Calculated properties

crystal & system & theory & remark & result \\
\hline
TiN(111) terminated by a full O overlayer where the next N plane would sit, with one H per three O & bis(cyclopentadienyl)ruthenium adsorbed, 0.93 nm² cell & r²SCAN+rVV10 & - & change in the cell's dipole moment on adsorption (positive if its positive end points outward) 0.04 e Å; adsorption-induced work function change -0.08 eV; ΔE_ZPE of adsorption 0.04 eV; harmonic adsorption entropy at 250 °C and 1 bar -166 J/(mol K) \\
a-In–Ga–Zn–O with cation ratio In:Ga:Zn = 1:1:4 & Zn atom (bonded to 4 O at 1.94 to 2.06 Å), defect-free, quenched sample 3 & r²SCAN with semicore states & such values missed their lab check; a learned potential made the glass & ⁶⁷Zn C_Q 12.7 MHz \\
amorphous-phase InGaZnO4 & O atom (neighbours Ga at 1.85 Å (which has 4 O), In at 2.15 Å (6 O), In at 2.37 Å (4 O), In at 2.44 Å (4 O); 3.06 Å from the defect) at an O vacancy (charge 0; the missing O was bonded to 2 In and 1 Zn; nearest metals In at 1.7 Å, In at 2.0 Å, Zn at 2.6 Å, Ga at 3.4 Å and Ga at 3.7 Å), 1 eV broadening, energy scale calibrated to ZnO's measured peak & r²SCAN with a full core hole & not checked against measurements; a learned potential made the glass & maximum cross-section σ_max of the 1st of 4 O K-edge absorption peaks 0.88 Mb; O K-edge XAS peak cross-section (peak 2 of 4) 0.93 Mb; O K-edge absorption cross section at the 3rd of 4 peaks 0.66 Mb; absolute height of the 4th of 4 oxygen K-edge XAS peaks 0.36 Mb \\
splitting of SiF3–CH3 (a cluster mimicking low-k organosilica) at the Si–C bond by HF under aqueous conditions & no further explicit waters, etchant at 1 mol/L, direct path with no adduct & PBE0-D3(BJ)/SMD//B3LYP-D4 & this method missed its lab check & free energy of the pre-reaction complex with respect to the isolated reactants at 25 °C 20.2 kJ/mol; Gibbs energy of the transition state relative to the separated reactants (Si-F forms, Si-C breaks and H transfer, 25 °C) 163.3 kJ/mol; G_rel of the product complex (25 °C, reference: infinitely separated reactants) -65.6 kJ/mol \\